We ran r²SCAN on the (10-10) surface plane of YGa2 (P6/mmm, no. 191) (terminated by Ga over Y) and found that its tensile surface stress averaged over directions is 2.9 N/m. When the (1 0 0) surface plane of alpha-KHF2 (I4/mcm, no. 140) (terminated by a half layer of KH over F) is calculated with r²SCAN, the tensile surface stress averaged over directions is -0.1 N/m. When the (110) surface of CaAgO2 (Cmme) (ending in half a plane of CaAg over 2 O) is calculated with r²SCAN, the tensile surface stress averaged over directions is -0.2 N/m. When the (1 0 0) surface plane of Tb5Tl3 (I4/mcm, no. 140) (terminated by Tb over Tl) is calculated with r²SCAN, the tensile surface stress averaged over directions is 0.0 N/m. We ran r²SCAN on the (0 0 1) surface plane of HoCo2Si2 (I4/mmm, no. 139) (terminated by a half layer of Ho over Si) and found that its tensile surface stress averaged over directions is 0.9 N/m. We ran r²SCAN on the (1 1 -2) surface plane of AgSbAsO6 (C2/c, no. 15) (terminated by O over O and O) and found that its tensile surface stress averaged over directions is -0.3 N/m. We ran r²SCAN on the (1 0 -1) surface plane of Ti3CO3 (P21/m, no. 11) (terminated by O over O and 3 Ti) and found that its tensile surface stress averaged over directions is -0.6 N/m. We ran r²SCAN on the (1 0 3) surface plane of EuRu2Ge2 (I4/mmm, no. 139) (terminated by Ru over Ge) and found that its tensile surface stress averaged over directions is 0.9 N/m. When the (1 1 0) surface plane of V6Si5 (Ibam, no. 72) (terminated by Si over Si and Si) is calculated with r²SCAN, the tensile surface stress averaged over directions is 3.2 N/m. We ran r2SCAN+rVV10 on the (10-11) surface plane of SrMg2Bi2 (P-3m1, no. 164) (terminated by Mg over Bi) and found that its tensile surface stress averaged over directions is 0.3 N/m. When the (1 1 0) surface plane of fluorite-type AuGa2 (terminated by a half layer of AuGa2 over AuGa2) is calculated with r²SCAN, the tensile surface stress averaged over directions is 0.7 N/m. When the (102) surface of MgHgZn2S4 (I-42m) (ending in MgHgZn2S4 over MgHgZn2S4) is calculated with r²SCAN, the tensile surface stress averaged over directions is 0.1 N/m. When the (0 1 0) surface plane of Cu2CdGeSeS3 (Cm, no. 8) (terminated by CuS over CdGeSeS) is calculated with r²SCAN, the tensile surface stress averaged over directions is 0.0 N/m. We ran r²SCAN on the (0 0 1) surface plane of Ag2HgGeS4 (I-42m, no. 121) (terminated by a half layer of Ag over 2 S) and found that its tensile surface stress averaged over directions is 0.0 N/m. When the (1 0 1) surface plane of Ti2MnGa (P4/mmm, no. 123) (terminated by a half layer of Mn over Ti) is calculated with r²SCAN, the tensile surface stress averaged over directions is 1.8 N/m. We ran r²SCAN on the (210) surface of HfVP (Pnma) (ending in P over Hf) and found that its tensile surface stress averaged over directions is 1.8 N/m. When the (001) surface of Sc3PN (Cmcm) (ending in half a plane of ScP over Sc) is calculated with r²SCAN, the tensile surface stress averaged over directions is 0.7 N/m. When the (1 0 0) surface plane of SnP2O3Cl8 (P-1, no. 2) (terminated by Cl over Cl and Cl) is calculated with r2SCAN+rVV10, the tensile surface stress averaged over directions is 0.0 N/m. We ran r²SCAN on the (1 0 0) surface plane of NaLi3Ge2 (Pnma, no. 62) (terminated by Na over Li) and found that its tensile surface stress averaged over directions is 0.0 N/m. When the (0 0 1) surface plane of Cu2FeSnS4 (P-42m, no. 111) (terminated by a half layer of Cu over 2 S) is calculated with r²SCAN, the tensile surface stress averaged over directions is -0.1 N/m. We ran r²SCAN on the (10-11) surface plane of WFe2 Laves phase (terminated by a half layer of Fe over 2 Fe) and found that its tensile surface stress averaged over directions is 3.5 N/m. When the (1 0 -1) surface plane of La6Sb5Te (C2/m, no. 12) (terminated by La6Sb5Te over La6Sb5Te) is calculated with r2SCAN+rVV10, the tensile surface stress averaged over directions is 0.9 N/m. We ran r²SCAN on the (0 1 0) surface plane of CePtAl2 (Cmcm, no. 63) (terminated by Ce over 2 Al) and found that its tensile surface stress averaged over directions is 0.3 N/m. We ran r²SCAN on the (100) surface of Heusler Co2TiSn (Fm-3m) (ending in half a plane of Co over TiSn) and found that its tensile surface stress averaged over directions is 1.7 N/m. We ran r²SCAN on the (1 1 0) surface plane of TiGeSi (Cmcm, no. 63) (terminated by Ti over Si) and found that its tensile surface stress averaged over directions is 1.4 N/m. We ran r²SCAN on the (1 1 1) surface plane of CeRu2B2 (Fddd, no. 70) (terminated by Ce over B) and found that its tensile surface stress averaged over directions is 1.7 N/m. We ran r²SCAN on the (1 0 2) surface plane of KCu4S3 (P4/mmm, no. 123) (terminated by Cu over Cu and S) and found that its tensile surface stress averaged over directions is 0.0 N/m. When the (0 1 0) surface plane of Eu2Rh5B4 (Fmmm, no. 69) (terminated by a half layer of Eu2Rh over 2 B) is calculated with r²SCAN, the tensile surface stress averaged over directions is 0.8 N/m. When the (0 1 0) surface plane of Sc3Co2Si3 (Cmcm, no. 63) (terminated by 2 Sc over 2 Si) is calculated with r²SCAN, the tensile surface stress averaged over directions is 0.7 N/m. We ran r²SCAN on the (1 0 3) surface plane of BaCo2Ge2 (I4/mmm, no. 139) (terminated by Co over Ge) and found that its tensile surface stress averaged over directions is 0.1 N/m. We ran r²SCAN on the (0 1 0) surface plane of Ni3Sn (Pmmn, no. 59) (terminated by a half layer of Ni over NiSn) and found that its tensile surface stress averaged over directions is 1.1 N/m. When the (10-10) surface of LaIr3Ge2 (P6/mmm) (ending in half a plane of LaIr over Ge) is calculated with r²SCAN, the tensile surface stress averaged over directions is 2.2 N/m.